Calculated properties

* MoSi$_2$ (space group I4/mmm), vacancy-mediated antimony diffusion, substituting for Si, as a complex with a vacant Si site: RPBE on r2SCAN geometries (remark: not checked against measurements; activation energies built on it missed their lab check) migration energy in the (001) plane 0.90 eV, upper-bound activation energy for migration in three dimensions 1.72 eV, highest saddle-point energy for solute jumps, relative to the most stable solute–vacancy pair 0.74 eV
* RuTi (space group Pm-3m), Ta migration by the vacancy mechanism, starting from Ta on Ru's site and a vacancy of Ru, whose lowest pair has Ta moved to Ti's site: r²SCAN (remark: not checked against measurements; an upper bound; activation energies built on it missed their lab check) migration energy for three-dimensional diffusion 4.08 eV, highest saddle-point energy for solute jumps, relative to the most stable solute–vacancy pair 2.18 eV
* RuSi (space group Pm-3m), Pd migration by the interstitial mechanism: RPBE on r2SCAN geometries (remark: not checked against measurements) migration energy for three-dimensional diffusion 0.52 eV, highest saddle-point energy along the Pd diffusion path relative to bulk Pd 7.35 eV, E$_{int}$ − E$_{min}$, with E$_{int}$ for the true interstitial and E$_{min}$ for the lowest-energy form, on a host site 0.50 eV, migration barrier for purely interstitial diffusion, without occupying a host lattice site 0.07 eV
* theta-Al$_2$O$_3$, carbon hopping between interstitial positions, path: the lowest for long-range travel along one line, charge -2: r²SCAN (remark: not checked against measurements) migration barrier 1.32 eV, pressure derivative of the migration barrier, dE_m/dP -3.9 Å^3, biaxial strain sensitivity of the activation energy for migration, (001) plane, tension positive 121 meV/%, dE_m/dε (uniaxial stress ∥ [100], tensile ε > 0) 119 meV/%
* diffusion of the pair of substitutional Cl and a vacancy on Al sites along the Σ5 (310)[001] symmetric tilt grain boundary in L12 Al3Sc: RPBE (remark: not checked against measurements) [001] migration barrier 1.32 eV
* Mo2C (space group Pbcn), Au migration by the vacancy mechanism, on Mo's site, paired with a vacancy of Mo, axes a < c < b: r²SCAN (remark: not checked against measurements; activation energies built on it missed their lab check) migration barrier E$_m$ (∥ [001]) 2.90 eV, upper-bound activation energy for migration in three dimensions 3.04 eV, highest saddle-point energy for solute jumps, relative to the most stable solute–vacancy pair 2.49 eV
* MoN (space group Pnma), Ir migration by the vacancy mechanism, on Mo's site, paired with a vacancy of Mo, axes b < c < a: RPBE on r2SCAN geometries (remark: not checked against measurements; the perfect host can distort, which makes this less sure; activation energies built on it missed their lab check) migration barrier E$_m$ (∥ [010]) 2.77 eV, upper-bound activation energy for migration in three dimensions 2.86 eV, highest saddle-point energy for solute jumps, relative to the most stable solute–vacancy pair 1.74 eV
* Pd2Si (space group P-62m), Co migration by the vacancy mechanism, on Pd's site, paired with a vacancy of Pd: RPBE on r2SCAN geometries (remark: not checked against measurements; a lower path may be missing; activation energies built on it missed their lab check) migration energy in the (001) plane 1.44 eV, upper-bound activation energy for migration in three dimensions 1.44 eV, highest saddle-point energy for solute jumps, relative to the most stable solute–vacancy pair 1.44 eV
* cubic Y2O3 (space group Ia-3), Au migration by the interstitial mechanism, path: the lowest for long-range travel, charge +1: GGA-PBEsol (remark: not checked against measurements) migration barrier 0.65 eV, pressure derivative of the migration barrier, dE_m/dP -1.2 Å^3, strain derivative of the migration barrier for biaxial strain in the (001) plane (tensile positive), minimum over orientations -17 meV/%, strain derivative of the migration barrier for biaxial strain in the (001) plane (tensile positive), maximum over orientations 39 meV/%, smallest signed change in migration barrier per unit tensile strain over all orientations, uniaxial stress along [110] -23 meV/%, upper limit over orientations of the slope of hopping barrier versus tensile strain, uniaxial loading along [110] 35 meV/%
* TaN (space group P-6m2), Mn migration by the vacancy mechanism, on N's site, paired with a vacancy of N: PBEsol on r2SCAN geometries (remark: not checked against measurements; activation energies built on it missed their lab check) migration energy in the (001) plane 3.73 eV, highest saddle-point energy for solute jumps, relative to the most stable solute–vacancy pair 2.82 eV
* α-quartz GeO$_2$ (space group P3$_1$21), chlorine hopping between interstitial positions, path: the lowest for long-range travel along one line, charge -1: HSE (remark: not checked against measurements) migration barrier 0.13 eV
* AlTa$_2$C (space group P6$_3$/mmc), vacancy-mediated tin diffusion, substituting for Al, as a complex with a vacant Al site: PBEsol on r2SCAN geometries (remark: not checked against measurements; activation energies built on it missed their lab check) migration energy in the (001) plane 0.68 eV, highest saddle-point energy for solute jumps, relative to the most stable solute–vacancy pair 0.59 eV
* IrAl (space group Pm-3m), Co migration by the vacancy mechanism, on Al's site, paired with a vacancy of Al: r²SCAN (remark: not checked against measurements; the ideal crystal is unstable in this method; activation energies built on it missed their lab check) migration energy for three-dimensional diffusion 2.65 eV, highest saddle-point energy for solute jumps, relative to the most stable solute–vacancy pair 2.65 eV
* ZrB$_2$ (space group P6/mmm), rhenium hopping between interstitial positions: PBEsol on r2SCAN geometries (remark: not checked against measurements) migration energy in the (001) plane 2.68 eV, migration energy for three-dimensional diffusion 2.91 eV, E$_{int}$ − E$_{min}$, with E$_{int}$ for the true interstitial and E$_{min}$ for the lowest-energy form, on a host site 1.28 eV, migration barrier for purely interstitial diffusion, without occupying a host lattice site 1.40 eV
* Os (space group P6$_3$/mmc), vacancy-mediated rhodium diffusion, substituting for Os, as a complex with a vacant Os site: PBEsol on r2SCAN geometries (remark: not checked against measurements) migration energy in the (001) plane 3.25 eV, upper-bound activation energy for migration in three dimensions 3.42 eV, highest saddle-point energy for solute jumps, relative to the most stable solute–vacancy pair 2.73 eV, E$_b$(solute–vacancy), with E$_b$ > 0 for attraction 0.18 eV
* MoC (space group P$\bar{6}$m2), germanium hopping between interstitial positions: optB86b-vdW on r2SCAN geometries (remark: not checked against measurements) migration energy in the (001) plane 1.64 eV, upper-bound activation energy for migration in three dimensions 4.67 eV, highest saddle-point energy along the Ge diffusion path relative to bulk Ge 8.60 eV, E$_{int}$ − E$_{min}$, with E$_{int}$ for the true interstitial and E$_{min}$ for the lowest-energy form, on a host site 0.87 eV, migration barrier for purely interstitial diffusion, without occupying a host lattice site 3.77 eV
* AlRh (space group Pm$\bar{3}$m), vacancy-mediated tin diffusion, substituting for Al, as a complex with a vacant Al site: RPBE on r2SCAN geometries (remark: not checked against measurements; activation energies built on it missed their lab check) migration energy for three-dimensional diffusion 2.01 eV, highest saddle-point energy for solute jumps, relative to the most stable solute–vacancy pair 2.01 eV
* NiSi$_2$ (space group Fm$\bar{3}$m), vacancy-mediated lithium diffusion, substituting for Si, as a complex with a vacant Si site: r²SCAN (remark: not checked against measurements; an upper bound; activation energies built on it missed their lab check) migration energy for three-dimensional diffusion 1.46 eV, highest saddle-point energy for solute jumps, relative to the most stable solute–vacancy pair 0.82 eV
* MoP (space group P-6m2), Fe migration by the interstitial mechanism: optB86b-vdW on r2SCAN geometries (remark: not checked against measurements) migration barrier E$_m$ (∥ [001]) 1.59 eV, migration energy for three-dimensional diffusion 3.08 eV, highest saddle-point energy along the Fe diffusion path relative to bulk Fe 4.60 eV
* TiN (space group Fm$\bar{3}$m), vacancy-mediated calcium diffusion, substituting for Ti, as a complex with a vacant Ti site: RPBE on r2SCAN geometries (remark: not checked against measurements; activation energies built on it missed their lab check) migration energy for three-dimensional diffusion 3.35 eV, highest saddle-point energy for solute jumps, relative to the most stable solute–vacancy pair 2.89 eV
* NbSi$_2$ (space group P6$_2$22), vacancy-mediated iron diffusion, substituting for Nb, as a complex with a vacant Nb site: optB86b-vdW on r2SCAN geometries (remark: not checked against measurements; an upper bound; activation energies built on it missed their lab check) migration energy for three-dimensional diffusion 4.70 eV, highest saddle-point energy for solute jumps, relative to the most stable solute–vacancy pair 4.27 eV
* B4 ZnO, platinum hopping between interstitial positions, path: the lowest for long-range travel within one plane, charge +1: r²SCAN (remark: not checked against measurements) migration barrier 0.62 eV
* AlTi$_2$N (space group P6$_3$/mmc), vacancy-mediated tantalum diffusion, substituting for Al, as a complex with a vacant Al site: optB86b-vdW on r2SCAN geometries (remark: not checked against measurements; activation energies built on it missed their lab check) migration energy in the (001) plane 0.87 eV, highest saddle-point energy for solute jumps, relative to the most stable solute–vacancy pair 0.83 eV
* V$_2$N (space group P$\bar{3}$1m), indium hopping between interstitial positions: PBEsol on r2SCAN geometries (remark: not checked against measurements) migration energy in the (001) plane 2.08 eV, upper-bound activation energy for migration in three dimensions 3.20 eV, highest saddle-point energy along the In diffusion path relative to bulk In 9.71 eV
* ZrSi2 (space group Cmcm), Be migration by the vacancy mechanism, on Si's site, paired with a vacancy of Si, axes c < a < b: r²SCAN (remark: not checked against measurements; activation energies built on it missed their lab check) migration barrier E$_m$ (∥ [001]) 1.35 eV, upper-bound activation energy for migration in three dimensions 1.70 eV, highest saddle-point energy for solute jumps, relative to the most stable solute–vacancy pair 1.35 eV
* RhSi (space group Pnma), titanium hopping between interstitial positions, cell setting with b < a < c: RPBE on r2SCAN geometries (remark: not checked against measurements) migration barrier E$_m$ (∥ [010]) 0.40 eV, migration energy in the (100) plane 0.78 eV, migration energy for three-dimensional diffusion 1.12 eV, highest saddle-point energy along the Ti diffusion path relative to bulk Ti 2.86 eV
* AlNi (space group Pm$\bar{3}$m), vacancy-mediated iridium diffusion, substituting for Ni, as a complex with a vacant Ni site: RPBE on r2SCAN geometries (remark: not checked against measurements; activation energies built on it missed their lab check) migration energy for three-dimensional diffusion 3.14 eV, highest saddle-point energy for solute jumps, relative to the most stable solute–vacancy pair 3.14 eV
* AlRu (space group Pm$\bar{3}$m), vacancy-mediated indium diffusion, substituting for Al, as a complex with a vacant Al site: RPBE on r2SCAN geometries (remark: not checked against measurements; a structure wasn't relaxed in its final electronic state; an upper bound; activation energies built on it missed their lab check) migration energy for three-dimensional diffusion 3.17 eV, highest saddle-point energy for solute jumps, relative to the most stable solute–vacancy pair 3.01 eV
* diffusion of the interstitial N along the coincidence interface of Al3Sc(111) with Ti(0001), matched at 1:4 surface cells, rotated by 0°, Ti strained by -1.6% and -1.6%: r²SCAN (remark: this method missed its lab check; an idealized interface; the defect probably lies lower away from the interface) [10$\bar{1}$] migration barrier 0.73 eV, [$\bar{1}$2$\bar{1}$] migration barrier 0.73 eV, lowest-direction migration energy relative to bulk -0.33 eV, migration barrier in the easiest direction minus the bulk's, plus the segregation energy -2.04 eV
* diffusion of the Cu self-interstitial along the coincidence interface of Al-terminated θ-CuAl2(001) with Ta-terminated WC-type TaN(0001), commensurate 3:15 interface supercell, rotated 15°, TaN strained 0.1%/-3.7%: RPBE (remark: the same calculation in r2SCAN missed its lab check; an idealized interface; a path might leave an antisite behind; may depend on the cell's width) [010] migration barrier 0.84 eV, [$\bar{1}$00] migration barrier 0.84 eV, lowest-direction migration energy relative to bulk 0.24 eV, migration barrier in the easiest direction minus the bulk's, plus the segregation energy -1.08 eV
* Hf (space group P6$_3$/mmc), vacancy-mediated zirconium diffusion, substituting for Hf, as a complex with a vacant Hf site: PBEsol on r2SCAN geometries (remark: not checked against measurements) migration energy for three-dimensional diffusion 0.93 eV, highest saddle-point energy for solute jumps, relative to the most stable solute–vacancy pair 0.70 eV, E$_b$(solute–vacancy), with E$_b$ > 0 for attraction 0.04 eV
* Al$_3$Ni$_2$ (space group P$\bar{3}$m1), vacancy-mediated silver diffusion, substituting for Al, as a complex with a vacant Al site: RPBE on r2SCAN geometries (remark: not checked against measurements; an upper bound; activation energies built on it missed their lab check) migration energy in the (001) plane 0.87 eV, upper-bound activation energy for migration in three dimensions 1.53 eV, highest saddle-point energy for solute jumps, relative to the most stable solute–vacancy pair 0.73 eV